Relaxed structures from a DFT study of N on Si's site at the C core of the basal 90° Shockley partial in SiC (P63mc)

They can include metastable forms and reference structures, such as a clean host or a free molecule. Learned potentials proposed many of the starting structures, and made any amorphous part.

The defect in the dipole's cell (C448NSi447, charge -1), relaxed in r2SCAN:
896
Lattice="19.5527 -20.1928 -1.5565 17.7566 20.1928 1.5522 0 0 12.3107" pbc="T T T"
C 10.46 -2.927 -0.12
C 17.58 -17.964 -0.01
Si 19.373 -17.343 -0.005
C 19.455 -15.449 -0.008
Si 15.939 -14.793 -0.009
Si 21.245 -14.826 -0.009
C 15.968 -12.902 -0.011
C 21.283 -12.921 -0.013
Si 14.203 -12.27 -0.011
Si 19.512 -12.288 -0.011
Si 24.854 -12.315 -0.021
C 14.201 -10.396 -0.013
C 19.519 -10.395 -0.013
C 24.865 -10.401 -0.015
Si 12.423 -9.779 -0.013
Si 17.74 -9.763 -0.013
Si 23.083 -9.758 -0.013
Si 28.433 -9.764 -0.017
C 12.404 -7.904 -0.019
C 17.718 -7.871 -0.014
C 23.075 -7.846 -0.012
C 28.442 -7.833 -0.009
Si 8.877 -7.346 -0.022
Si 14.163 -7.275 -0.015
Si 19.486 -7.24 -0.013
Si 24.857 -7.2 -0.01
Si 30.235 -7.207 -0.016
C 8.868 -5.51 -0.026
C 14.121 -5.4 -0.016
C 19.433 -5.35 -0.013
C 24.828 -5.287 -0.005
C 30.261 -5.289 -0.019
Si 5.423 -4.807 0.007
Si 10.561 -4.81 -0.036
Si 15.863 -4.744 -0.014
Si 21.198 -4.707 -0.013
Si 32.083 -4.69 -0.008
Si 26.618 -4.619 0.031
C 5.5 -2.928 0.015
C 15.76 -2.854 -0.009
C 21.083 -2.811 -0.016
C 32.164 -2.784 -0.012
Si 3.809 -2.24 0.032
Si 13.967 -2.249 -0.015
Si 19.261 -2.198 -0.012
Si 24.64 -2.117 0.01
Si 30.376 -2.108 -0.026
C 13.781 -0.362 0.008
C 19.055 -0.312 -0.01
C 36.013 -0.303 -0.001
Si 11.982 0.221 0.038
C 26.563 -2.685 0.091
C 4.063 -0.346 0.08
Si 5.952 0.229 0.145
Si 27.17 0.537 0.371
Si 9.365 0.122 1.167
Si 25.078 0.534 1.402
C 8.964 2.064 1.397
C 20.232 -17.98 1.538
C 22.12 -15.467 1.531
C 16.806 -15.431 1.529
Si 23.922 -14.855 1.522
Si 18.585 -14.808 1.529
C 13.325 -12.881 1.529
C 18.622 -12.911 1.527
C 23.954 -12.941 1.521
Si 16.855 -12.279 1.527
Si 22.179 -12.297 1.525
C 11.547 -10.408 1.526
C 16.857 -10.396 1.525
C 22.19 -10.395 1.526
C 27.54 -10.411 1.521
Si 9.771 -9.804 1.528
Si 15.08 -9.771 1.525
Si 20.407 -9.762 1.526
Si 25.76 -9.757 1.524
C 9.76 -7.944 1.52
C 15.058 -7.889 1.521
C 20.389 -7.862 1.526
C 25.761 -7.834 1.528
Si 11.509 -7.293 1.513
Si 16.818 -7.253 1.524
Si 22.165 -7.226 1.527
Si 27.549 -7.19 1.534
C 6.23 -5.496 1.535
C 11.476 -5.417 1.5
C 16.766 -5.369 1.523
C 22.117 -5.331 1.527
C 27.557 -5.269 1.547
Si 8 -4.889 1.522
Si 13.212 -4.772 1.509
Si 18.52 -4.725 1.525
Si 23.89 -4.677 1.531
Si 29.385 -4.657 1.534
C 13.091 -2.887 1.494
C 18.405 -2.832 1.526
C 23.774 -2.782 1.533
C 29.455 -2.76 1.535
Si 11.277 -2.302 1.485
Si 16.598 -2.215 1.528
Si 21.936 -2.175 1.528
Si 33.12 -2.174 1.531
C 16.388 -0.329 1.545
C 21.692 -0.293 1.526
C 33.361 -0.281 1.504
Si 19.892 0.328 1.533
Si 35.164 0.336 1.529
Si 29.927 0.395 1.526
C 14.383 2.178 1.538
C 19.725 2.22 1.536
Si 10.743 2.735 1.501
Si 5.186 2.789 1.547
Si 16.152 2.821 1.537
Si 21.469 2.865 1.537
Si 31.859 2.895 1.546
C 10.685 4.648 1.523
C 5.249 4.694 1.536
C 16.068 4.712 1.538
C 21.396 4.749 1.544
C 31.921 4.781 1.545
Si 7.059 5.298 1.505
Si 12.466 5.308 1.533
Si 17.838 5.355 1.54
Si 28.426 5.46 1.55
C 7.078 7.224 1.524
C 12.443 7.222 1.538
C 17.799 7.251 1.543
C 23.119 7.281 1.549
C 28.426 7.323 1.544
Si 10.654 7.849 1.535
Si 16.013 7.869 1.542
Si 21.343 7.889 1.545
C 10.658 9.77 1.541
C 16.008 9.764 1.545
C 21.33 9.765 1.544
C 26.643 9.776 1.543
Si 14.23 10.401 1.544
Si 19.56 10.398 1.547
Si 24.867 10.386 1.546
C 24.864 12.247 1.547
C 14.253 12.308 1.549
C 7.982 -3.156 1.554
C 2.887 -2.871 1.557
Si 6.409 -2.403 1.568
Si 27.662 -2.093 1.608
C 11.127 -0.419 1.557
C 1.346 -0.317 1.557
Si 3.158 0.298 1.575
Si 14.562 0.285 1.565
C 3.354 2.193 1.555
C 30.083 2.288 1.56
C 24.911 2.385 1.551
Si 26.663 2.991 1.603
C 26.665 4.846 1.575
Si 23.147 5.404 1.552
Si 26.65 7.918 1.551
C 19.574 12.287 1.551
Si 16.043 12.93 1.551
Si 21.353 12.903 1.554
C 16.098 14.824 1.555
C 21.395 14.782 1.557
Si 17.898 15.45 1.558
C 18.008 17.346 1.564
Si 16.261 17.994 1.558
C 28.156 -0.24 1.738
C 6.74 -0.542 1.771
C 8.261 -0.551 2.476
Si 8.762 -2.409 2.912
C 12.406 -7.91 3.049
C 14.117 -5.397 3.047
Si 10.596 -4.823 3.048
Si 13.935 -2.248 3.049
Si 24.681 -2.121 3.042
C 24.41 -0.238 2.999
C 30.821 -0.249 3.017
Si 22.553 0.359 3.045
Si 7.941 2.698 2.964
C 7.955 4.632 3.021
C 17.576 -17.964 3.07
Si 19.369 -17.342 3.074
C 19.453 -15.448 3.07
Si 15.949 -14.78 3.069
Si 21.243 -14.825 3.068
C 15.975 -12.894 3.067
C 21.282 -12.921 3.065
Si 14.206 -12.272 3.068
Si 19.51 -12.288 3.066
Si 24.856 -12.316 3.057
C 14.202 -10.398 3.065
C 19.518 -10.395 3.065
C 24.867 -10.401 3.063
Si 12.425 -9.782 3.06
Si 17.739 -9.765 3.065
Si 23.084 -9.758 3.064
Si 28.433 -9.763 3.063
C 17.716 -7.872 3.063
C 23.075 -7.846 3.065
C 28.442 -7.833 3.074
Si 8.883 -7.353 3.066
Si 14.162 -7.273 3.054
Si 19.485 -7.241 3.064
Si 24.858 -7.201 3.067
Si 30.235 -7.207 3.076
C 8.885 -5.52 3.057
C 19.431 -5.352 3.064
C 24.831 -5.29 3.067
C 30.263 -5.29 3.086
Si 5.409 -4.813 3.078
Si 15.858 -4.742 3.056
Si 21.195 -4.708 3.065
Si 32.09 -4.698 3.078
Si 26.621 -4.622 3.075
C 5.456 -2.939 3.113
C 10.554 -2.937 3.06
C 15.742 -2.85 3.054
C 21.076 -2.816 3.065
C 32.184 -2.802 3.083
C 26.571 -2.689 3.078
Si 3.773 -2.25 3.106
Si 19.257 -2.199 3.065
Si 30.415 -2.112 3.073
C 13.683 -0.365 3.115
C 3.964 -0.349 3.121
C 19.044 -0.315 3.064
C 36.001 -0.302 3.08
Si 0.507 0.319 3.099
Si 17.243 0.311 3.072
Si 32.565 0.361 3.055
C 6.066 2.123 3.07
C 11.658 2.116 3.071
C 17.071 2.205 3.072
C 22.355 2.246 3.078
C 32.711 2.256 3.079
C 27.527 2.376 3.149
Si 2.49 2.828 3.097
Si 13.447 2.778 3.077
Si 18.824 2.843 3.073
Si 24.071 2.929 3.1
Si 34.487 2.871 3.08
Si 29.277 3 3.095
C 13.376 4.679 3.074
C 18.741 4.73 3.078
C 24.031 4.8 3.101
C 29.3 4.851 3.084
Si 9.758 5.27 3.058
Si 15.155 5.333 3.077
Si 20.501 5.374 3.082
Si 25.783 5.445 3.109
Si 31.07 5.438 3.083
C 9.758 7.204 3.071
C 15.122 7.238 3.08
C 20.464 7.262 3.084
C 25.77 7.31 3.094
Si 7.978 7.857 3.067
Si 13.333 7.858 3.079
Si 18.684 7.879 3.083
Si 23.994 7.904 3.089
Si 29.309 7.923 3.083
C 13.332 9.766 3.083
C 18.673 9.765 3.085
C 23.982 9.766 3.085
Si 11.553 10.417 3.081
Si 16.9 10.399 3.085
Si 22.208 10.386 3.088
C 11.569 12.342 3.086
C 16.92 12.297 3.089
C 22.207 12.256 3.092
Si 18.703 12.919 3.091
Si 23.979 12.856 3.087
Si 13.368 12.95 3.086
C 18.755 14.807 3.096
C 13.413 14.851 3.089
Si 20.545 15.428 3.099
Si 15.225 15.467 3.093
C 15.33 17.365 3.095
Si 18.916 17.978 3.105
Si 5.765 0.223 3.151
Si 11.797 0.214 3.159
Si 27.876 0.564 3.444
Si 8.336 0.194 4.28
Si 29.971 0.54 4.475
C 8.797 2.075 4.498
C 20.232 -17.979 4.613
C 22.12 -15.465 4.607
C 16.804 -15.433 4.608
Si 23.922 -14.854 4.598
Si 18.584 -14.809 4.609
C 13.323 -12.888 4.608
C 18.622 -12.912 4.606
C 23.954 -12.941 4.597
Si 16.855 -12.279 4.607
Si 22.179 -12.297 4.603
C 11.551 -10.409 4.603
C 16.857 -10.395 4.605
C 22.19 -10.395 4.603
C 27.538 -10.413 4.599
Si 9.773 -9.812 4.608
Si 15.079 -9.769 4.602
Si 20.407 -9.761 4.604
Si 25.76 -9.757 4.602
C 9.767 -7.959 4.602
C 15.055 -7.886 4.597
C 20.391 -7.86 4.603
C 25.76 -7.832 4.606
Si 11.521 -7.317 4.59
Si 16.817 -7.253 4.599
Si 22.168 -7.224 4.604
Si 27.544 -7.181 4.613
C 6.256 -5.465 4.612
C 11.503 -5.457 4.578
C 16.764 -5.368 4.596
C 22.123 -5.326 4.604
C 27.534 -5.245 4.625
Si 8.022 -4.865 4.571
Si 13.237 -4.793 4.593
Si 18.518 -4.725 4.6
Si 23.901 -4.67 4.604
Si 29.339 -4.606 4.611
C 8.056 -3.007 4.554
C 2.877 -2.866 4.648
C 13.173 -2.914 4.595
C 18.401 -2.833 4.599
C 23.808 -2.767 4.596
C 29.338 -2.631 4.607
Si 11.401 -2.364 4.608
Si 6.374 -2.312 4.626
Si 16.595 -2.217 4.596
Si 21.947 -2.173 4.597
Si 33.131 -2.175 4.615
C 1.356 -0.317 4.649
C 16.4 -0.331 4.607
C 21.693 -0.293 4.574
C 33.362 -0.282 4.611
Si 14.586 0.284 4.617
Si 19.891 0.327 4.593
Si 35.162 0.337 4.623
Si 25.118 0.386 4.598
C 3.367 2.188 4.641
C 14.397 2.179 4.608
C 19.72 2.22 4.61
C 24.958 2.284 4.632
C 30.141 2.391 4.623
Si 10.679 2.678 4.586
Si 5.205 2.776 4.629
Si 16.159 2.823 4.611
Si 21.462 2.865 4.614
Si 31.892 2.937 4.62
C 10.655 4.617 4.603
C 5.257 4.684 4.616
C 16.072 4.713 4.614
C 21.393 4.75 4.62
C 31.941 4.809 4.621
Si 7.065 5.287 4.584
Si 12.451 5.293 4.61
Si 17.84 5.356 4.617
Si 23.141 5.416 4.628
Si 28.426 5.449 4.633
C 7.081 7.218 4.602
C 12.436 7.214 4.615
C 17.8 7.251 4.621
C 23.115 7.288 4.628
C 28.426 7.316 4.625
Si 10.652 7.851 4.611
Si 16.015 7.87 4.619
Si 21.339 7.889 4.626
Si 26.651 7.915 4.63
C 10.658 9.771 4.618
C 16.008 9.765 4.623
C 21.326 9.762 4.628
C 26.644 9.771 4.622
Si 14.231 10.404 4.621
Si 19.558 10.396 4.626
Si 24.867 10.382 4.625
C 24.864 12.243 4.624
C 14.252 12.311 4.625
C 19.569 12.284 4.631
Si 16.042 12.93 4.628
Si 21.346 12.898 4.63
C 16.096 14.824 4.632
C 21.383 14.776 4.638
Si 17.895 15.451 4.636
C 18.003 17.349 4.644
Si 16.256 17.994 4.637
Si 27.38 -2.065 4.674
C 6.59 -0.409 4.696
Si 3.179 0.295 4.675
Si 26.669 2.973 4.676
C 26.663 4.833 4.651
C 11.021 -0.531 4.816
C 26.894 -0.233 4.799
C 9.486 -0.55 5.507
Si 8.975 -2.384 5.988
C 17.58 -17.964 6.146
C 19.455 -15.448 6.148
Si 15.939 -14.793 6.146
Si 21.245 -14.825 6.147
C 15.969 -12.903 6.145
C 21.283 -12.921 6.143
Si 14.205 -12.271 6.144
Si 19.511 -12.288 6.144
Si 24.854 -12.315 6.136
C 14.203 -10.399 6.142
C 19.519 -10.395 6.142
C 24.865 -10.401 6.14
Si 12.427 -9.786 6.142
Si 17.739 -9.763 6.142
Si 23.083 -9.758 6.142
Si 28.433 -9.764 6.139
C 12.41 -7.915 6.136
C 17.716 -7.87 6.14
C 23.075 -7.846 6.143
C 28.442 -7.833 6.146
Si 8.883 -7.35 6.132
Si 14.165 -7.278 6.138
Si 19.485 -7.24 6.141
Si 24.857 -7.2 6.145
Si 30.235 -7.207 6.139
C 8.89 -5.506 6.112
C 14.127 -5.403 6.136
C 19.431 -5.35 6.14
C 30.261 -5.289 6.137
Si 10.641 -4.884 6.133
Si 5.414 -4.811 6.149
Si 15.869 -4.746 6.138
Si 21.197 -4.707 6.141
Si 32.083 -4.69 6.148
C 10.657 -3.054 6.136
C 15.773 -2.856 6.14
C 21.082 -2.811 6.137
C 32.164 -2.784 6.144
Si 13.987 -2.253 6.136
Si 19.259 -2.198 6.138
Si 30.376 -2.108 6.129
C 19.055 -0.313 6.142
C 24.232 -0.262 6.101
C 30.643 -0.216 6.082
Si 22.488 0.35 6.125
Si 32.498 0.371 6.128
C 11.692 2.124 6.127
C 22.346 2.245 6.149
Si 7.956 2.717 6.084
Si 13.466 2.793 6.14
C 7.959 4.642 6.122
C 13.384 4.688 6.149
Si 9.76 5.279 6.139
C 9.76 7.209 6.149
Si 7.978 7.857 6.145
Si 19.373 -17.343 6.151
C 24.828 -5.287 6.15
Si 26.618 -4.619 6.186
C 5.489 -2.928 6.166
C 26.563 -2.685 6.246
Si 3.794 -2.241 6.184
Si 24.64 -2.117 6.165
C 13.787 -0.365 6.163
C 4.053 -0.346 6.233
C 36.013 -0.303 6.157
Si 11.992 0.23 6.201
Si 0.503 0.321 6.176
Si 17.24 0.31 6.15
C 6.101 2.138 6.186
C 17.068 2.203 6.151
C 32.699 2.257 6.158
C 27.515 2.353 6.228
Si 2.489 2.83 6.173
Si 18.824 2.84 6.152
Si 24.065 2.934 6.154
Si 29.269 2.948 6.177
Si 34.483 2.868 6.162
C 18.741 4.728 6.157
C 24.028 4.802 6.16
C 29.293 4.82 6.171
Si 15.161 5.338 6.152
Si 20.501 5.372 6.161
Si 25.783 5.443 6.183
Si 31.063 5.427 6.161
C 15.125 7.24 6.157
C 20.463 7.26 6.164
C 25.77 7.308 6.171
Si 13.335 7.858 6.154
Si 18.684 7.878 6.162
Si 23.994 7.903 6.168
Si 29.311 7.923 6.16
C 13.334 9.764 6.158
C 18.672 9.764 6.165
C 23.983 9.766 6.165
Si 11.556 10.412 6.158
Si 16.899 10.399 6.163
Si 22.212 10.39 6.165
C 11.575 12.331 6.164
C 16.918 12.297 6.167
C 22.216 12.267 6.168
Si 13.371 12.947 6.167
Si 18.701 12.919 6.169
Si 23.992 12.868 6.162
C 13.419 14.847 6.172
C 18.752 14.808 6.176
Si 20.54 15.431 6.178
Si 15.229 15.466 6.173
C 15.338 17.364 6.179
Si 18.91 17.979 6.191
Si 5.932 0.237 6.279
Si 27.17 0.537 6.527
Si 9.415 0.21 7.332
C 8.079 -3.028 7.534
Si 8.035 -4.872 7.632
Si 25.078 0.534 7.557
C 8.976 2.1 7.56
C 20.233 -17.98 7.693
C 22.121 -15.467 7.687
C 16.806 -15.431 7.685
Si 23.922 -14.856 7.679
Si 18.585 -14.808 7.685
C 13.325 -12.88 7.684
C 18.622 -12.911 7.683
C 23.954 -12.942 7.677
Si 16.855 -12.279 7.682
Si 22.179 -12.297 7.681
C 11.548 -10.405 7.684
C 16.858 -10.396 7.681
C 22.19 -10.395 7.681
C 27.54 -10.411 7.677
Si 9.77 -9.8 7.687
Si 15.081 -9.772 7.681
Si 20.407 -9.762 7.681
Si 25.76 -9.757 7.679
C 9.762 -7.935 7.682
C 15.059 -7.89 7.678
C 20.388 -7.861 7.681
C 25.761 -7.834 7.683
Si 11.526 -7.319 7.682
Si 16.819 -7.254 7.679
Si 22.165 -7.226 7.682
Si 27.549 -7.19 7.689
C 6.262 -5.453 7.687
C 11.511 -5.462 7.679
C 16.768 -5.369 7.679
C 22.116 -5.331 7.682
C 27.556 -5.269 7.702
Si 13.24 -4.784 7.675
Si 18.522 -4.725 7.68
Si 23.889 -4.677 7.686
Si 29.385 -4.657 7.69
C 2.912 -2.87 7.729
C 13.178 -2.894 7.676
C 18.412 -2.833 7.68
C 23.773 -2.782 7.688
C 29.455 -2.759 7.691
Si 6.387 -2.36 7.702
Si 11.409 -2.307 7.653
Si 16.609 -2.216 7.682
Si 21.934 -2.176 7.683
Si 33.119 -2.174 7.688
C 11.166 -0.417 7.722
C 1.35 -0.318 7.716
C 16.398 -0.33 7.697
C 21.691 -0.294 7.68
C 33.361 -0.28 7.66
Si 3.161 0.296 7.734
Si 14.578 0.285 7.716
Si 19.891 0.327 7.687
Si 35.164 0.336 7.685
Si 29.927 0.395 7.682
C 3.358 2.191 7.713
C 14.386 2.179 7.691
C 19.725 2.22 7.691
C 30.083 2.289 7.716
C 24.911 2.385 7.706
Si 5.189 2.789 7.704
Si 10.759 2.757 7.659
Si 16.155 2.822 7.691
Si 21.468 2.865 7.692
Si 31.859 2.895 7.702
C 5.251 4.693 7.693
C 10.691 4.661 7.679
C 16.07 4.713 7.693
C 21.396 4.749 7.7
C 26.665 4.846 7.731
C 31.921 4.781 7.701
Si 7.061 5.297 7.664
Si 12.471 5.315 7.688
Si 17.839 5.356 7.696
Si 23.147 5.404 7.708
Si 28.426 5.46 7.705
C 7.079 7.224 7.682
C 12.445 7.227 7.693
C 17.799 7.251 7.7
C 23.119 7.282 7.707
C 28.426 7.324 7.7
Si 10.655 7.851 7.691
Si 16.014 7.87 7.698
Si 21.342 7.889 7.703
Si 26.65 7.917 7.708
C 10.658 9.771 7.696
C 16.008 9.765 7.702
C 21.329 9.765 7.704
C 26.643 9.774 7.703
Si 14.23 10.402 7.7
Si 19.56 10.398 7.704
Si 24.867 10.386 7.702
C 14.252 12.308 7.705
C 19.573 12.287 7.707
C 24.866 12.25 7.701
Si 16.043 12.93 7.707
Si 21.351 12.901 7.706
C 16.098 14.824 7.713
C 21.391 14.78 7.713
Si 17.897 15.45 7.717
C 18.008 17.346 7.731
Si 16.261 17.994 7.72
Si 27.661 -2.093 7.763
Si 26.663 2.992 7.758
C 6.742 -0.52 7.905
C 28.156 -0.24 7.894
C 8.268 -0.513 8.585
Si 8.835 -2.339 9.042
Si 7.954 2.698 9.129
C 17.575 -17.964 9.225
Si 19.369 -17.342 9.229
C 19.452 -15.448 9.225
Si 15.949 -14.78 9.224
Si 21.242 -14.824 9.223
C 15.975 -12.895 9.223
C 21.281 -12.921 9.22
Si 14.206 -12.272 9.224
Si 19.51 -12.288 9.222
Si 24.856 -12.316 9.213
C 14.203 -10.399 9.222
C 19.518 -10.395 9.221
C 24.867 -10.402 9.218
Si 12.427 -9.785 9.224
Si 17.739 -9.765 9.221
Si 23.084 -9.758 9.22
Si 28.433 -9.763 9.219
C 12.412 -7.916 9.221
C 17.716 -7.872 9.219
C 23.075 -7.846 9.221
C 28.442 -7.833 9.229
Si 8.881 -7.317 9.218
Si 14.167 -7.278 9.216
Si 19.485 -7.241 9.22
Si 24.857 -7.201 9.222
Si 30.235 -7.207 9.232
C 8.878 -5.452 9.205
C 14.128 -5.403 9.214
C 19.431 -5.352 9.22
C 24.83 -5.29 9.222
C 30.263 -5.29 9.241
Si 5.437 -4.805 9.246
Si 10.621 -4.819 9.194
Si 15.868 -4.744 9.219
Si 21.196 -4.709 9.221
Si 32.089 -4.698 9.234
Si 26.621 -4.622 9.23
C 10.597 -2.929 9.171
C 15.774 -2.852 9.22
C 21.077 -2.816 9.221
C 32.183 -2.802 9.239
C 26.571 -2.689 9.234
Si 13.985 -2.245 9.22
Si 19.259 -2.199 9.222
Si 24.681 -2.121 9.197
Si 30.414 -2.112 9.228
C 19.046 -0.315 9.22
C 36.004 -0.302 9.236
C 24.409 -0.238 9.154
C 30.82 -0.249 9.172
Si 17.246 0.311 9.229
Si 22.552 0.359 9.2
Si 32.565 0.361 9.211
C 6.077 2.124 9.227
C 11.672 2.121 9.225
C 17.071 2.204 9.228
C 22.354 2.246 9.233
C 32.711 2.256 9.235
Si 13.457 2.782 9.232
Si 18.825 2.843 9.228
Si 34.486 2.871 9.235
C 7.961 4.628 9.184
C 13.38 4.682 9.229
C 18.742 4.73 9.234
C 29.3 4.852 9.24
Si 9.762 5.272 9.216
Si 15.158 5.335 9.233
Si 20.501 5.375 9.238
Si 31.07 5.439 9.239
C 9.759 7.204 9.228
C 15.123 7.239 9.236
C 20.464 7.263 9.241
Si 7.979 7.858 9.224
Si 13.334 7.859 9.235
Si 18.684 7.88 9.239
Si 23.994 7.907 9.246
Si 29.309 7.924 9.24
C 13.332 9.767 9.239
C 18.674 9.766 9.242
C 23.984 9.772 9.243
Si 11.554 10.417 9.237
Si 16.901 10.4 9.241
Si 22.213 10.395 9.243
C 11.569 12.342 9.241
C 16.922 12.298 9.245
C 22.22 12.273 9.245
Si 18.706 12.921 9.248
Si 23.994 12.875 9.24
Si 13.368 12.95 9.242
C 13.413 14.851 9.245
Si 15.225 15.467 9.25
C 5.572 -2.932 9.289
Si 3.832 -2.252 9.273
C 3.985 -0.353 9.278
C 13.719 -0.362 9.267
Si 5.779 0.229 9.311
Si 11.845 0.218 9.309
Si 0.51 0.319 9.257
C 27.527 2.377 9.305
Si 2.492 2.827 9.254
Si 24.07 2.929 9.256
Si 29.277 3 9.25
C 24.031 4.8 9.257
Si 25.782 5.446 9.265
C 25.769 7.31 9.251
C 18.761 14.81 9.254
Si 20.553 15.43 9.258
C 15.329 17.366 9.253
Si 18.928 17.977 9.27
Si 27.876 0.564 9.6
Si 8.352 0.179 10.401
Si 29.97 0.541 10.63
C 11.487 -5.427 10.746
C 13.187 -2.916 10.747
Si 11.427 -2.356 10.728
C 21.692 -0.294 10.731
C 8.818 2.041 10.666
Si 10.694 2.671 10.745
Si 7.067 5.284 10.743
C 20.232 -17.978 10.766
C 22.12 -15.465 10.761
C 16.804 -15.433 10.764
Si 23.921 -14.854 10.753
Si 18.584 -14.809 10.764
C 13.321 -12.887 10.763
C 18.622 -12.912 10.762
C 23.953 -12.941 10.752
Si 16.855 -12.279 10.762
Si 22.179 -12.297 10.758
C 11.548 -10.406 10.761
C 16.857 -10.395 10.761
C 22.19 -10.395 10.759
C 27.539 -10.413 10.754
Si 9.771 -9.8 10.76
Si 15.081 -9.769 10.76
Si 20.408 -9.761 10.759
Si 25.76 -9.757 10.757
C 9.762 -7.939 10.75
C 15.058 -7.887 10.757
C 20.391 -7.86 10.759
C 25.76 -7.832 10.762
Si 11.516 -7.298 10.752
Si 16.819 -7.253 10.758
Si 22.168 -7.224 10.76
Si 27.544 -7.181 10.768
C 6.293 -5.423 10.775
C 16.767 -5.369 10.758
C 22.123 -5.326 10.76
C 27.534 -5.245 10.781
Si 8.07 -4.795 10.775
Si 13.236 -4.792 10.752
Si 18.52 -4.725 10.76
Si 23.901 -4.67 10.76
Si 29.339 -4.606 10.766
C 2.904 -2.864 10.795
C 8.246 -2.877 10.757
C 18.407 -2.833 10.762
C 23.808 -2.767 10.752
C 29.337 -2.631 10.763
Si 16.604 -2.216 10.763
Si 21.947 -2.173 10.754
Si 33.131 -2.175 10.769
Si 27.379 -2.065 10.829
C 1.365 -0.317 10.804
C 16.407 -0.33 10.768
C 33.362 -0.282 10.766
Si 3.191 0.293 10.834
Si 14.596 0.287 10.778
Si 19.89 0.327 10.75
Si 35.162 0.337 10.777
Si 25.118 0.386 10.753
C 3.371 2.186 10.795
C 14.4 2.181 10.766
C 19.72 2.22 10.766
C 24.958 2.284 10.787
C 30.141 2.391 10.779
Si 5.209 2.773 10.789
Si 16.162 2.824 10.767
Si 21.462 2.865 10.77
Si 31.892 2.938 10.776
Si 26.669 2.973 10.832
C 10.658 4.612 10.759
C 5.258 4.683 10.772
C 16.073 4.714 10.77
C 21.394 4.75 10.776
C 26.663 4.833 10.806
C 31.94 4.81 10.776
Si 12.453 5.291 10.766
Si 17.841 5.357 10.773
Si 23.141 5.417 10.784
Si 28.426 5.45 10.789
C 7.081 7.217 10.758
C 12.436 7.213 10.77
C 17.8 7.252 10.777
C 23.115 7.29 10.783
C 28.425 7.318 10.781
Si 10.653 7.85 10.768
Si 16.015 7.871 10.775
Si 21.341 7.894 10.781
Si 26.65 7.918 10.786
C 10.658 9.77 10.773
C 16.008 9.766 10.778
C 21.33 9.771 10.783
C 26.643 9.777 10.778
Si 14.231 10.404 10.777
Si 19.561 10.401 10.782
Si 24.87 10.394 10.781
C 14.253 12.311 10.781
C 19.578 12.29 10.786
C 24.87 12.264 10.779
Si 16.044 12.931 10.784
Si 21.357 12.907 10.787
C 16.099 14.826 10.788
C 21.406 14.787 10.794
Si 17.899 15.452 10.792
C 18.009 17.35 10.801
Si 16.259 17.994 10.793
Si 6.473 -2.284 10.862
C 11.069 -0.526 10.916
C 6.618 -0.393 10.856
C 26.893 -0.234 10.954
C 9.526 -0.744 11.489
N 9.244 -2.185 11.68
C 30.643 -0.216 12.237
Si 7.956 2.701 12.244
C 24.233 -0.262 12.257
Si 0.504 0.321 12.329
Si 17.239 0.311 12.311
Si 22.489 0.35 12.281
Si 32.498 0.371 12.283
C 6.101 2.135 12.344
C 11.695 2.117 12.285
C 17.068 2.204 12.309
C 22.346 2.245 12.304
C 32.699 2.257 12.313
Si 2.488 2.83 12.326
Si 13.465 2.791 12.298
Si 18.824 2.841 12.309
Si 24.065 2.934 12.309
Si 29.269 2.948 12.333
Si 34.482 2.868 12.317
C 7.961 4.633 12.276
C 13.383 4.686 12.304
C 18.741 4.729 12.312
C 24.028 4.802 12.315
C 29.293 4.821 12.326
Si 9.76 5.272 12.294
Si 15.16 5.337 12.308
Si 20.501 5.373 12.315
Si 25.782 5.444 12.338
Si 31.063 5.428 12.317
C 9.759 7.205 12.304
C 15.124 7.24 12.312
C 20.463 7.261 12.318
C 25.769 7.309 12.326
Si 7.979 7.857 12.3
Si 13.334 7.856 12.309
Si 18.684 7.879 12.316
Si 23.994 7.906 12.321
Si 29.309 7.925 12.317
C 13.334 9.763 12.314
C 18.673 9.766 12.319
C 23.985 9.77 12.318
Si 11.556 10.412 12.314
Si 16.9 10.4 12.318
Si 22.218 10.4 12.321
C 11.575 12.331 12.319
C 16.921 12.299 12.322
C 22.23 12.284 12.324
Si 13.371 12.948 12.322
Si 18.705 12.921 12.324
Si 24.01 12.892 12.324
C 13.419 14.847 12.326
C 18.759 14.811 12.329
Si 20.551 15.433 12.335
Si 15.228 15.466 12.327
C 15.337 17.364 12.331
Si 18.927 17.979 12.341
C 27.515 2.353 12.383
